1. Co2 Ir1 Ru1 Sc2 (space group #12): r2SCAN mean distance from Ru to its 6 nearest neighbours 2.566 Å, mean distance from Co to its 6 nearest neighbours 2.482 Å